Fe4C (P6122) | DFT (r2SCAN) | total magnetic moment per atom 2.0 μB per atom
HgReO3 (P4/nmm) | r2SCAN+rVV10 | total magnetic moment per atom 0.0 μB per atom
Ti3La5O12 (P21/c) | r2SCAN+U (remark: the magnetic order is undecided) | total magnetic moment per atom 0.1 μB per atom
Al3MnHf2 (R-3m) | DFT (r2SCAN) | total magnetic moment per atom 0.4 μB per atom
ZnAgBSe3 (P21) | r2SCAN+rVV10 | total magnetic moment per atom 0.0 μB per atom
Ag2CuO4Se (Pc) | r2SCAN+rVV10 | total magnetic moment per atom 0.0 μB per atom
HfMnZn2 (P63mc) | DFT (r2SCAN) | total magnetic moment per atom 0.0 μB per atom
Be2CON2 (Pnma) | r2SCAN+rVV10 | total magnetic moment per atom 0.0 μB per atom
Ti6AlSb (Pm-3) | DFT (r2SCAN) | total magnetic moment per atom 0.9 μB per atom
Ta5Ge (C2/m) | DFT (r2SCAN) | total magnetic moment per atom 0.0 μB per atom
S6O18 (R-3) | r2SCAN+D4 | total magnetic moment per atom 0.0 μB per atom
ZnCuMnP2 (Pnma) | r2SCAN+rVV10 | total magnetic moment per atom 0.0 μB per atom